Calculated properties

HSE06 on r2SCAN geometries run on a-Ga-Zn-O (cation ratio Ga:Zn = 1:2), O atom (bonded to 2 Ga and 2 Zn; 3.63 Å from the defect) at an O vacancy holding one H (charge -1; as H on metal; the missing O was bonded to 1 Ga and 2 Zn; nearest metals Zn at 1.5 Å, Ga at 1.6 Å, Zn at 1.9 Å, Ga at 3.2 Å and Zn at 3.2 Å) (remark: such values missed their lab check; a learned potential made the glass; metals trap two of the electrons, and in HSE06 such forms are almost never as stable as charge +1; the sign means little, as η is near 1) finished: quadrupole coupling C_Q of ¹⁷O = -1.92 MHz
ωB97M-V/C-PCM//B3LYP-D4 run on F⁻-assisted Ge–Si bond oxidation by H2O2 in water for the GeH(SiH3)(OH)-SiH3 cluster model of SiGe, microsolvated by 3 additional waters, 1 M etchant with its components preassociated, oxidation via a stepwise route (remark: this method missed its lab check; ωB97M-V's barriers for Ge and SiGe are far above those from measured etch rates) finished: Gibbs energy barrier at 25 °C (largest rise from the reactants or any minimum reached first) = 89.3 kJ/mol, log10 of the Eyring rate per bond in s⁻¹ (25 °C, 1 mol/L of preassociated etchant) = -2.9
TASK run on an N vacancy with added F near the interface of Al2O3 on Al0.25Ga0.75N(0001), 1.5 Å into the Al0.25Ga0.75N from interface 1, the Ga face, (0001), of Al0.25Ga0.75N against Al2O3 (remark: one site in one model; shallow levels aren't counted) finished: stable charge with the Fermi level at the VBM of Al0.25Ga0.75N = 2 e, stable charge with the Fermi level at the CBM of Al0.25Ga0.75N = 0.00 e
r2SCAN on HSE06 geometries run on 3C-silicon carbide [F-43m], interstitial silicon, 3C polytype, charge +2, spin 1, about C3v symmetry, nucleus: C with 4 Si at 1.88 to 1.89 Å, 5.67 Å from the atom with the most spin, mean of 9 alike (remark: the ground state is unsure; the cell is far too small for this state; in a test radical the isotropic part was over 25% off the all-electron value) finished: isotropic ¹³C hyperfine coupling a = 7.42 MHz, axial ¹³C hyperfine coupling b (A∥ = a + 2b) = 0.02 MHz
rev-vdW-DF2//r2SCAN+rVV10 run on hydroxylated α-Al2O3(0001) slab carrying 15.3 bridging OH groups per square nanometre, reaction O-H* + O-Al(OH)2* → (O)2Al(OH)* + H2O (condensation; following O-H* + AlMe3 → O-AlMe2* + CH4 and then O-AlMe2* + H2O → O-AlMe(OH)* + CH4 and then O-AlMe(OH)* + H2O → O-Al(OH)2* + CH4; the grafted Al is bonded to one O and one OH of the surface), A_cell = 1.37 nm² (remark: not checked against measurements; the path ends above the lowest product, and the step's own rise may be far lower) finished: overall barrier (largest rise from any state to a later one, desorption included) = 0.89 eV
PBE0-D3(BJ)/SMD//B3LYP-D4 run on aqueous-phase scission of the germanium–oxygen bond in Ge(OGeH3)2(OH)-OGeH3 (a molecular model for GeO2) by HF, 1 M etchant, 3 more waters treated explicitly, associative channel (remark: this method missed its lab check) finished: Gibbs energy barrier at 25 °C (largest rise from the reactants or any minimum reached first) = 46.9 kJ/mol, log10 of the Eyring rate per bond in s⁻¹ (25 °C, 1 mol/L of etchant) = 4.6
DFT-r2SCAN run on diffusion of Mo along the (11-22)[1-100] symmetric tilt GB in hcp Ru (remark: this method missed its lab check) finished: energy of the substitutional Mo above the most stable state of Mo there = 0.00 eV, energy of the pair of substitutional Mo and a vacancy on Ru sites above the most stable state of Mo there = 2.22 eV
DFT-PBEsol run on hydroxylated α-cristobalite SiO2(101) (single silanols, 4.9 OH/nm²), band of the Si-O stretch of OH bonded to Si (the lower in wavenumber of 2 such; one mode per cell) at the reacting site after the step O-H* + SiMe2(NMe2)2 → O-SiMe(NMe2)2* + CH4, 1.6 nm² per periodic cell (remark: not checked against measurements; the product may have lower forms) finished: infrared intensity (per cell, field normal to the surface) = 110 km/mol
harmonic transition-state theory on optB88-vdW//rev-vdW-DF2 run on splitting of surface-bound Si3H8 into surface-bound SiH3SiHSiH3 and H on the Co/Si-terminated (100) face of CoSi already carrying 8.5 adsorbed chlorine atoms per square nanometer, slab cell with a surface area of 1.17 nm² (remark: the same calculation in rev-vdW-DF2 missed its lab check on clean surfaces' barriers; the surface itself rearranges; it may split as it lands; the layer rearranges into a higher form than its reference, and a lower one may exist; the barrier may be too low, as DFT didn't follow the whole path) finished: log10 of the forward rate constant in s⁻¹ (200 °C) = -7.9, log10 of the forward rate constant in s⁻¹ (300 °C) = -4.7, log10 of the forward rate constant in s⁻¹ (400 °C) = -2.5
PW6B95-D3(BJ)//ωB97X-D3(BJ) run on reactant complex for gas-phase abstraction from MoO2Br2 by GeH3 to give MoO2Br and GeH3Br, total electron spin 1/2 (remark: not checked against measurements) finished: enthalpy at 298 K relative to the separated reactants = -18.1 kJ/mol
r2SCAN+rVV10 run on non-crystalline GeO2, reaction Ge-O + HBr → Ge-Br + H-O of one molecule with one Ge-O bond, at the TS for cleavage of one typical Ge–O bond (length 1.75 Å, Ge–O–Ge angle 135°, Ge center bound to 4 O, departing O to 2 Ge) (remark: a learned potential made the glass; other bonds change too; the highest of 2 saddles; the attacked bond doesn't fully break) finished: Bader charge of the attacked Ge = 2.39 e, Bader charge of the leaving O = -1.28 e, Bader charge of the molecule's Br = -0.44 e, Bader charge of the transferred H = 0.66 e
r2SCAN ΔSCF on r2SCAN+rVV10 geometries run on bare TiN(100), N atom (in C9H17HfN2; bonded to 2 C and Hf, and to Ti of the surface; one of 2 alike) of the adsorbed product of the step HfCp(NMe2)3 → Hf(C5H5)(NMe2)2* + NMe2*, coverage 0.86 per nm² (remark: not checked against measurements; the program warned about the relaxation's electronic state; the product may have lower forms; the hole is probably overscreened in this small cell) finished: core-level N 1s binding-energy shift (relative to N bonded to 2 C and Hf in gaseous HfCp(NMe2)3, a mean over 3 such atoms, after adding the adsorbate-free surface's work function) = -0.93 eV, final-state (screening) part of the N 1s shift (relative to N bonded to 2 C and Hf in gaseous HfCp(NMe2)3, a mean over 3 such atoms, after adding the adsorbate-free surface's work function) = -1.97 eV